DFT results

[HSE06 ΔSCF on r2SCAN geometries] β-Ga2O3 [C2/m], pair made of Li replacing Ga and Li replacing Ga, charge 0, on the Ga site with 4 O at 1.84 to 1.87 Å, atom: O with 1 Li at 1.85 Å and 2 Ga at 1.87 Å, 1.8 Å from the defect (remark: such values missed their lab check): O 1s BE shift referenced to the same crystallographic site in the pristine host = -1.29 eV, O 1s BE shift referenced to the mean over O sites in the pristine host = -1.52 eV